Computed values

LiCsSeO4 (F-43m) was studied in r2SCAN (remark: doubtful), where its hole mass (harmonic mean over directions) equals 2.801 m_e.
Within BEEF-vdW, CuPt2Y2 (Immm) (remark: doubtful: the average over energy may be far from the value at the Fermi level itself, and can even change the other way) is found to have a density of states within about 0.2 eV of the Fermi level of 0.566 states/eV per atom.
Within PBEsol, GaAl3C2O2 (Fmm2) (+1.6% uniaxial strain along [010]) is found to have a lowest optical phonon at the zone centre (negative if imaginary) of 162.8 cm⁻¹.
Within PET-OMat-S (machine-learned potential), SnMoO4 (P213) (-1.5% biaxial strain in the (001) plane) is found to have an energy relative to the unstrained cell of 0.657 meV/atom and a mean in-plane stress, positive in tension of -0.466 GPa.
PdHf2Si2 (Immm) was studied in r2SCAN+SOC, where its computed band gap equals 0.00 eV.
Within r2SCAN, CsKAuBi (Ama2) is found to have a formation energy of -0.52 eV/atom.
Pt2SnS2Se4 (C2) was studied in HSE06+D3(BJ), where its computed smallest direct gap equals 0.894 eV and its hole mass (harmonic mean over directions) equals 0.399 m_e.
Within PBEsol, Cu3K2CsAs2 (R-3m) (at 4 GPa) (remark: doubtful) is found to have a mean electronic relative permittivity of 9.946 and a long-wavelength refractive index (mean over directions) of 3.154.
Within EAM (force field), AlNi6Zr (P4/mmm) (-1.5% biaxial strain in the (110) plane) is found to have an energy relative to the unstrained cell of 4.009 meV/atom and a mean in-plane stress, positive in tension of -3.524 GPa.
Within LAK, AlGaP2 (Pmn21) is found to have a volume of 20.9 Å³/atom.
Ni3ZnC (Pm-3m) was studied in HSE06, where its volume equals 10.4 Å³/atom.
Within r2SCAN, ErOF (P4/nmm) is found to have a computed band gap of 0.00 eV.
Within PBEsol, CoAuP (F-43m) is found to have an elastic Debye temperature of 242.0 K.
CuAl3As2Te2 (P-4m2) was studied in HSE06, where its computed smallest direct gap equals 1.618 eV.
Within N12-SX, MgBaC2N4 (P2/m) is found to have a computed band gap of 3.95 eV.
Within rSCAN, BeMgPH (P3m1) is found to have a computed band gap of 0.00 eV.
Within PBEsol, LiTlMoF6 (P312) is found to have a formation energy of -2.41 eV/atom.
Within HSE06, BaHgPH (P4/nmm) (remark: doubtful: the gap is so narrow that the bands may be inverted) is found to have a mean electron effective mass of 0.18 m_e.
AlCuPt2 (P4/mmm) was studied in PBEsol, where its phonon-limited resistivity at 300 K equals 11.4 μΩ cm.
Au3La3SbP2H3 (R3) was studied in PBEsol (remark: doubtful: the gap is so narrow that the bands may be inverted), where its hole mass (harmonic mean over directions) equals 0.219 m_e.
Ag3Ni3O4 (R-3m) was studied in r2SCAN, where its lowest optical phonon at the zone centre (negative if imaginary) equals 51.64 cm⁻¹.
Ga2Ag6Ca3Sr (R3m) was studied in r2SCAN, where its lattice constant a equals 5.771 Å, its lattice constant c equals 27.39 Å, its density equals 6.273 g/cm³ and its mean distance to the nearest neighbour equals 2.964 Å.
Within vdW-DF3-opt2, SrCaRu2Ge2 (P4mm) is found to have a volume of 21.5 Å³/atom.
AgPdY2 (P4/mmm) was studied in rev-vdW-DF2, where its lowest optical phonon at the zone centre (negative if imaginary) equals 82.78 cm⁻¹.